{"formula": "ordered Mg0.5Zn0.5Se0.5S0.5", "sg": "R3m", "case": "point defect F(S), in the growth that favours it most", "xc": "r²SCAN with HSE06 band edges", "remark": "further charges may be stable", "defect formation energy at the valence band maximum (q = +1) [eV]": -0.28, "defect formation energy at the valence band maximum (q = 0) [eV]": 2.25, "defect formation energy at the valence band maximum (q = -1) [eV]": 4.67}
{"formula": "ordered ZnSiAs0.5P1.5", "sg": "C2", "case": "point defect V(P), site 2b at 0 0.74 0.5, in the growth that favours it most", "xc": "r²SCAN with HSE06 band edges", "defect formation energy at the valence band maximum (q = -3) [eV]": 8.08}
{"formula": "antiperovskite Sr3SnO", "sg": "Pm-3m", "case": "La on Sr's site, in the growth that favours it most", "xc": "r²SCAN+rVV10 with HSE06 band edges", "defect formation energy at the valence band maximum (q = +1) [eV]": -0.05, "defect formation energy at the valence band maximum (q = 0) [eV]": 0.11}
{"formula": "2H-CuScO2", "sg": "P63/mmc", "case": "point defect C(O), in the growth that favours it most", "xc": "r²SCAN with HSE06 band edges", "remark": "further charges may be stable", "defect formation energy at the valence band maximum (q = 0) [eV]": 7.45, "defect formation energy at the valence band maximum (q = -1) [eV]": 9.20, "defect formation energy at the valence band maximum (q = -2) [eV]": 11.54}